First-principles data

According to hybrid DFT (HSE06), a missing indium atom near the interface of In0.5Ga0.5As coherently grown on InP(001) (8.1 Å into the In0.5Ga0.5As from interface 1, at a site bonded to 4 As) (remark: one site in one model; the defect moves or rebonds away from this site; this method missed its lab check) has an a_iso (115In, atom with the most spin, q = +2) of 2097.3 MHz.

At the hybrid DFT (HSE06) level, C_O with added H near the a-HfO2/a-InGaZnO4 interface (3.1 Å into the amorphous InGaZnO4 from interface 1) (remark: one site in one model; the passivant doesn't stay bonded at the defect; its depth differs with its charge; this method missed its lab check) shows an a_iso (115In, atom with the most spin, q = +4) of 7804.9 MHz.

According to hybrid DFT (HSE06), V_O near the interface of an amorphous Al2O3 layer on bixbyite In2O3(001) (0.0 Å into the amorphous Al2O3 from interface 2, at a site bonded to 2 Al + 2 In) (remark: one site in one model; this method missed its lab check) has an a_iso (115In, atom with the most spin, q = +1) of 5816.7 MHz.

At the hybrid DFT (HSE06) level, indium interstitial near the heterointerface of an amorphous Al2O3 film on amorphous InGa3Zn2O8 (4.9 Å into the amorphous Al2O3 from interface 2, bonded to 5 O at charge +3, bonded to 2 O at charge +1) (remark: one site in one model; the defect moves or rebonds away from this site; this method missed its lab check) shows an a_iso (115In, atom with the most spin, q = +2) of 10553.6 MHz.

According to hybrid DFT (HSE06), V_As near the HfO2/InAs(001) interface (In-terminated InAs) (8.1 Å into the InAs from interface 1, the upper cation-terminated (001) face of InAs against HfO2, at a site bonded to 4 In) (remark: one site in one model; this method missed its lab check) has an a_iso (115In, atom with the most spin, q = 0) of 2474.4 MHz.